DFT results

Q: What does HSE06 ΔSCF on r2SCAN geometries give for a Ga atom (with a share of the trapped electrons; neighbours O at 1.89, 1.90 and 2.03 Å; nearest metal In at 2.71 Å; 2.91 Å from the defect) at an O vacancy holding one H (charge -1; as H on metal; the missing O was bonded to 2 Ga and 1 Zn; nearest metals Zn at 1.7 Å, Ga at 1.7 Å, Ga at 2.9 Å, Ga at 3.5 Å and In at 3.8 Å) in low-density a-InGaZnO4 model with ρ = 4.75 g·cm⁻³ (remark: not checked against measurements; a learned potential made the glass; metals trap two of the electrons, and in HSE06 such forms are almost never as stable as charge +1; without the cell's charged background, about 0.2 eV higher per unit of positive charge)?
A: The Ga 2p XPS binding energy shift vs. the mean over Ga atoms in the defect-free film is -0.70 eV.